First-principles data

Formula; Space group; System; Functional; Theoretical smallest direct gap [eV]
CsI2; C2/m; -; HSEsol; 2.484
Rb2InBiI6; R-3; biaxial ε∥ = -2.4%, (11-20) plane; r2SCAN; 1.107